When Sb₄SeS₃I₄ [Pm, No. 6] is calculated with PBE+D3(BJ), the density ρ is 5.519 g cm⁻³, the average nearest-neighbor distance ⟨dNN⟩ is 2.738 Å, the a is 8.485 Å, the b-axis length is 4.069 Å, the lattice parameter c is 10.19 Å and the conventional unit-cell parameter β is 90.61 °.
When Br substituting for Se (site 1 of 2) in Zn2SeTe [P2] (1 in 6) is calculated with PBEsol+D3 (remark: doubtful: it includes the strain energy of another functional's geometry), the substitutional energy is 0.77 eV.
We ran PET-OMat-S (machine-learned potential) on a neutral Li-on-Hg antisite defect in PbHgNa₂Li₄ [P4/mmm, No. 123] (relative to the pure elements, supercell of 32 atoms) and found that its formation energy is 1.04 eV.
We ran DFT-PBE on Ga₄In₂PSb₃As₂ [Pm, No. 6] and found that its V/N is 28.2 Å3/atom.
When Mo₃RuSi₈ [Cmmm, No. 65] is calculated with PW91, the density of electronic states g(E) within roughly 0.4 eV on either side of the Fermi level is 0.344 states/eV per atom.
We ran DFT-PBEsol on a (110)-oriented film of CuY (around 7 angstroms thick, outermost yttrium swapped out for zirconium) and found that its net magnetization is 0.00 μB per atom.
When Sb incorporated on the Sn sublattice (site 2 of 2) in Si₂GeSn [P3m1, No. 156] (1-in-8 replacement) is calculated with DFT-PBE, the a is 4.126 Å, the lattice parameter c is 13.55 Å, the mean distance between the dopant and its 4 nearest neighbours is 2.695 Å and the atomic volume change ΔΩ/Ω0 is 0.244 %.
When TiSi [Cmmm, No. 65] is calculated with DFT-PBEsol, the a is 3.621 Å, the b-axis length is 4.108 Å, the lattice parameter c is 3.791 Å, the density ρ is 4.473 g cm⁻³, the average nearest-neighbor distance ⟨dNN⟩ is 2.622 Å and the minimum nearest-neighbour distance is 2.622 Å. In experiments on TiSi (Pnma), the density is 4.21 g/cm³ (X-ray).
When a neutral O vacancy in cubic perovskite BaMoO3 [Pm-3m] (40-atom cell, from the pure elements) is calculated with DFT (r2SCAN) (remark: doubtful: the cell's symmetry or starting geometry may have kept it from a lower structure), the formation energy is 6.15 eV.
We ran DFT-PBEsol on Sb incorporated on the Ge sublattice in rutile GeO₂ [P4₂/mnm, No. 136] (1-in-8 replacement) (remark: doubtful) and found that its substitutional energy is 2.59 eV.
We ran DFT-PBE on the (0001) surface of alpha-quartz SiO₂ [P3₁21, No. 152] (5.5 Å thin film) (remark: doubtful: it includes the strain energy of another functional's geometry) and found that its surface energy γ is 2.28 J/m^2. In experiments on SiO2 (quartz, P3121), the mean surface energy is 0.78 J/m² (powder).
When TaSbO₅ [Cc, No. 9] is calculated with DFT-PBE, the me* is 0.59 m_0.
When a (111) film of Sn (about 8 Å thick, with Ge for the outermost Sn) is calculated with DFT (LDA), the density of electronic states g(E) within roughly 0.2 eV on either side of the Fermi level is 0.366 states/eV per atom.
We ran rSCAN on Cd₄BeSe₂Te₃ [Cm, No. 8] and found that its me* is 0.11 m_0.
When a (010)-oriented film of InScYN₃ (roughly 7 angstroms thick, using the ordered phase's crystallographic axes) is calculated with hybrid DFT (HSE06), the calculated min. direct gap is 2.496 eV.
When Ga₂Cs₂TeS₃ [P1, No. 1] is calculated with MS2, the calculated band gap is 2.84 eV.
We ran MACE-MPA-0 (machine-learned potential) on TaNbO5 [Cm] and found that its V/N is 19.2 Å3/atom.
When a sheet of 2H-NbS2 [P63/mmc] (2 layers) is calculated with r2SCAN+D3(BJ), the density of electronic states g(E) within roughly 0.2 eV on either side of the Fermi level is 0.903 states/eV per atom.
We ran DFT-PBE on ScLuAsP [I4̄m2, No. 119] and found that its density ρ is 6.435 g cm⁻³, its average nearest-neighbor distance ⟨dNN⟩ is 2.723 Å, its a is 5.522 Å, its lattice parameter c is 11.03 Å, its avg. distance from P to its 6 NNs is 2.744 Å and its avg. distance from As to its 6 NNs is 2.776 Å.
When a neutral H interstitial in alpha-SnO [P4/nmm] (32-atom cell) is calculated with PBE+D3(BJ), the largest atomic shift in the host crystal is 0.515 Å.
We ran PBE0 on a neutral Se-on-Bi antisite (site 2 of 3) in BiSbSe2 [P3m1] (36-atom cell) (remark: doubtful) and found that its net spin magnetization integrated over the cell is 0.000 Bohr magnetons and its maximum spin magnetic moment on a single atom is 0.000 Bohr magnetons.
We ran PBE+D3(BJ) on a free-standing 2D crystal of WSTe [P6₃mc, No. 186] (2-layer slab) and found that its cleavage energy is 0.82 J/m^2.
When a neutral Al interstitial in Al₂InScO₆ [P3̄m1, No. 164] (relative to the pure elements, supercell of 30 atoms) is calculated with DFT-PBE (remark: doubtful: it includes the strain energy of another functional's geometry), the formation energy is 6.73 eV.
When the (1 0 1) surface of tetragonal HfO₂ (8.8 Å thin film) is calculated with DFT (r2SCAN) (remark: doubtful: it includes the strain energy of another functional's geometry), the surface energy γ is 1.33 J/m^2.
When Hf₄Bi₂NaKO₁₂ [Pmm2, No. 25] is calculated with DFT-PBE (remark: doubtful: it includes the strain energy of another functional's geometry), the formation enthalpy is -2.70 eV atom⁻¹.
When the (101̄0) surface of AuPt [R3̄m, No. 166] (5.7 Å thin film) is calculated with DFT (r2SCAN), the density of electronic states g(E) within roughly 0.2 eV on either side of the Fermi level is 0.948 states/eV per atom.
When a neutral W interstitial in WNbSSe₃ [P3m1, No. 156] (relative to the pure elements, supercell of 24 atoms) is calculated with PBE+D3(BJ), the formation energy is 1.75 eV.
When the (0 1 0) surface of marcasite-type OsP₂ [Pnnm, No. 58] (11.8 Å thin film) is calculated with PET-MAD-S 1.6 (machine-learned potential), the surface energy γ is 2.22 J/m^2.
We ran rigid-ion Morse (force field) on the (1 0 0) surface of ZnMg₃O₄ [I4/mmm, No. 139] (8.5 Å thin film) and found that its surface energy γ is 1.08 J/m^2.
When a neutral Al vacancy in W2AlN [P63/mmc] (32-atom cell, from the pure elements) is calculated with DFT (r2SCAN), the formation energy is 1.85 eV.
We ran DFT-PBEsol on the (112̄0) surface of In₂PSb [R3m, No. 160] (6.6 Å thin film) and found that its average nearest-neighbor distance ⟨dNN⟩ is 2.607 Å, its height difference between the highest and lowest nuclei in the film is 5.200 Å and its minimum nearest-neighbour distance is 2.513 Å.
We ran r2SCAN+D3(BJ) on a free-standing 2D crystal of 4H-SnS₂ (thickness 1 layer) and found that its E_vac − E_CBM is 5.18 eV. Experiment gives SnS2 (P-3m1) an electron affinity of 4.16 eV (single crystal, 300 K, slight surface contamination, possible band bending, XPS and IPES).